am-InGaZnO4, O atom (of a hydroxyl; neighbours Ga at 1.88 Å (which has 4 O), Zn at 2.10 Å (5 O), Zn at 2.23 Å (5 O); H at 0.973 Å; 0.97 Å from the defect) at interstitial H (charge +1; as a hydroxyl; nearest metals Ga at 2.4 Å, Zn at 2.5 Å, Zn at 2.7 Å, Zn at 2.8 Å and Ga at 2.9 Å), 1 eV broadening, energies calibrated against the measured ZnO peak by r²SCAN with a full core hole (remark: such values missed their lab check; a learned potential made the glass; includes a lasting rearrangement of the glass) -> O K-edge XANES onset energy at σ = 0.25 Mb 534.19 eV, centroid energy of the O K-edge absorption spectrum between 528 and 548 eV 539.47 eV, X-ray absorption peak energy E_p (O K edge, 1st of 2 peaks) 536.9 eV, energy of the 2nd of 2 peaks in the O K-edge XANES 540.0 eV